Computed values

crystal & functional & remark & result \\
\hline
F-43m CdSe(110) on R3m GeTe(11-20), fit 2 & r²SCAN+rVV10 with HSE06 band edges & - & valence band offset of CdSe with respect to GeTe -1.06 eV; conduction band offset of CdSe with respect to GeTe -0.374 eV \\
PbI$_2$(0001) [P6$_3$mc] [4H polytype] on a CuPN$_2$(100) [I$\bar{4}$2d] substrate & r²SCAN+rVV10 with HSE06 band edges & - & valence band offset of PbI$_2$ with respect to CuPN$_2$ -0.819 eV; conduction band offset of PbI$_2$ with respect to CuPN$_2$ -1.91 eV \\
GdScO$_3$(100) [Pnma] on a BaO$_2$(001) [I4/mmm] substrate & r²SCAN+rVV10 with HSE06 band edges & 4f levels left out & valence band offset of GdScO$_3$ with respect to BaO$_2$ -0.625 eV; conduction band offset of GdScO$_3$ with respect to BaO$_2$ 1.80 eV \\
Ge$_2$Sb$_2$Te$_5$(0001) [P$\bar{3}$m1] on a BaTiO$_3$(110) [P4mm] substrate & r²SCAN+rVV10 with HSE06 band edges & - & valence band offset of Ge$_2$Sb$_2$Te$_5$ with respect to BaTiO$_3$ 2.38 eV; conduction band offset of Ge$_2$Sb$_2$Te$_5$ with respect to BaTiO$_3$ -0.567 eV \\
LiCl(100) [Fm$\bar{3}$m] on a ZnS(100) [F$\bar{4}$3m] substrate & r²SCAN+rVV10 with HSE06 band edges & - & valence band offset of LiCl with respect to ZnS -2.72 eV; conduction band offset of LiCl with respect to ZnS 1.77 eV \\
RuSe$_2$(100) [Pa$\bar{3}$] on a BaTiO$_3$(100) [Amm2] substrate & r²SCAN+rVV10 with HSE06 band edges & - & valence band offset of RuSe$_2$ with respect to BaTiO$_3$ 0.892 eV; conduction band offset of RuSe$_2$ with respect to BaTiO$_3$ -1.40 eV \\
AlGaAs$_2$(112) [P$\bar{4}$m2] [zincblende (110)] on a BP(110) [F$\bar{4}$3m] substrate & r²SCAN+rVV10 with HSE06 band edges & - & valence band offset of AlGaAs$_2$ with respect to BP -0.301 eV; conduction band offset of AlGaAs$_2$ with respect to BP -0.501 eV \\
MnF$_2$(110) [P4$_2$/mnm] on a ZnF$_2$(110) [P4$_2$/mnm] substrate & r²SCAN+rVV10 with HSE06 band edges & - & valence band offset of MnF$_2$ with respect to ZnF$_2$ 2.14 eV; conduction band offset of MnF$_2$ with respect to ZnF$_2$ 0.808 eV \\